First-principles data

Formula, Symmetry, Functional, Remark, Result
RuGe2, "C2/m, monoclinic", r2SCAN, -, absorptance averaged over the solar spectrum in the opaque limit 52 %; luminous transmittance T_lum for a 10 nm thin film 20 %; width of the energy range where the principal components of Re ε differ in sign 0.00 eV; mean interband ε″ (800–2500 nm) 9.3
CeB4, P4/mbm, r2SCAN, -, elastic tensor component C11 454 GPa; elastic tensor component C12 58.5 GPa; elastic tensor component C13 35.4 GPa; elastic tensor component C33 454 GPa; elastic tensor component C44 153 GPa; elastic tensor component C66 171 GPa
La4GeAsI2, "P2/m, monoclinic", r2SCAN+rVV10, -, worst-axis resistivity scaling figure of merit ρ0 × λ 67.3 ×10⁻¹⁶ Ω m²
MnFeIrSi, F-43m, r2SCAN, -, imaginary part of the interband dielectric function at 3 eV 20; imaginary part of the interband dielectric function at 5 eV 11
Ca3Er2PuN6, "C2/m, monoclinic", r2SCAN, -, valence band effective density of states Nv at 300 K 3.8e+19 cm⁻³; separation of the two highest valence bands in the VBM spin channel 0.81 eV; splitting between the highest spin-up and highest spin-down valence states 1.04 eV
ScNbGe, P4/nmm, r2SCAN, -, worst-axis resistivity scaling figure of merit ρ0 × λ 26.9 ×10⁻¹⁶ Ω m²; transport spin polarisation 19 %
Ag15P4S16Cl3, "I-43d, cubic", r2SCAN, -, ρ 4.73 g/cc
Er2Ru3Si5, "Ibam, orthorhombic", r2SCAN, -, unscreened Drude plasma frequency ħω_p 1.67 eV; lowest unscreened intraband plasma energy over electric-field directions 1.06 eV; lowest bulk plasmon energy 19.45 eV; absorptance averaged over the solar spectrum in the opaque limit 53 %; luminous transmittance T_lum for a 10 nm thin film 28 %; width of the energy range where the principal components of Re ε differ in sign 0.00 eV
Y4Ni2InSn4, "C2/m, monoclinic", r2SCAN, -, dNN(Ni–Sn) 2.50 Å; dNN(In–Sn) 2.99 Å; dNN(Y–Ni) 2.99 Å
MoGa12Al6, R-3, r2SCAN, -, formation energy from the elements 0.03 eV/atom
LaPdPt2Si2, P-3m1, r2SCAN, -, R(450 nm) 40 %; R(550 nm) 47 %; R(633 nm) 59 %; R(650 nm) 61 %
C11H9BrCl2O2, P-1, r2SCAN+rVV10, -, average volume of carbon atoms by Bader partitioning 9.5 Å^3; average volume of hydrogen atoms by Bader partitioning 5.9 Å^3; average volume of oxygen atoms by Bader partitioning 15.9 Å^3; average volume of bromine atoms by Bader partitioning 36.1 Å^3; average volume of chlorine atoms by Bader partitioning 29.4 Å^3
C17H16BrNO3S, "P-1, triclinic", r2SCAN+rVV10, -, absolute value of eQV_zz/h at the sulfur nucleus 10.0 MHz; highest nuclear quadrupole resonance frequency of sulfur 5.04 MHz; electric field gradient (EFG) Vzz at bromine nuclei 74.2 ×10²¹ V/m²; ηQ(Br) 0.07; absolute value of eQV_zz/h at the bromine nucleus 554 MHz; highest nuclear quadrupole resonance frequency of bromine 277 MHz
ordered ZnSn0.5Ge0.5N2, "I-4, tetragonal", r2SCAN, -, modulus of elasticity in shear 83.4 GPa; tensile modulus 215 GPa; Poisson ratio (ν) 0.29; ρ 6.35 g/cc; bulk modulus under hydrostatic loading 168 GPa; universal anisotropy factor AU 1.1
ZrRuSi, "P-62m, hexagonal", r2SCAN, -, dNN(Ru–Si) 2.47 Å; dNN(Zr–Si) 2.73 Å
Mg2Co3Ga4, "Fmmm, orthorhombic", r2SCAN, elastically unstable, elastic tensor component C44 49.8 GPa; elastic tensor component C55 -19.1 GPa; elastic tensor component C66 63.5 GPa
Sr4InGe3, "Pmm2, orthorhombic", r2SCAN, -, R(450 nm) 46 %; R(550 nm) 43 %; R(633 nm) 38 %; R(650 nm) 37 %
Sr2TaO3N, "Immm, orthorhombic", r2SCAN, -, density-of-states mass of conduction electrons 1.0 m0; effective density of states in the conduction band at 300 K 2.6e+19 cm⁻³; splitting between the lowest and second-lowest conduction bands 1.04 eV; mh 0.40 m0; effective hole mass for density of states calculations 1.1 m0; valence band effective density of states Nv at 300 K 2.9e+19 cm⁻³
TiNbSi, "P-62m, hexagonal", r2SCAN, -, modulus of elasticity in shear 97.1 GPa; tensile modulus 246 GPa; Poisson ratio (ν) 0.27; ρ 5.90 g/cc; bulk modulus under hydrostatic loading 178 GPa; universal anisotropy factor AU 0.12
MoRh2Ir, "Cmcm, orthorhombic", r2SCAN, -, dNN(Mo–Ir) 2.68 Å; closest Rh–Rh contact distance 2.68 Å
Hf2Zn3In, "Fmmm, orthorhombic", r2SCAN, -, average volume of hafnium atoms by Bader partitioning 16.4 Å^3; average volume of zinc atoms by Bader partitioning 17.1 Å^3; average volume of indium atoms by Bader partitioning 22.5 Å^3
Bi2ScO4F, "P4/mmm, tetragonal", r2SCAN, -, effective mass of holes in the a–b plane 3.2 m0; hole mass parallel to the c-axis 0.41 m0
ordered In0.75Ga0.25, "Cmcm, orthorhombic", r2SCAN, -, dNN(In–Ga) 2.97 Å
KAlB14, "Imma, orthorhombic", r2SCAN, -, energy spacing of the two uppermost valence bands 0.19 eV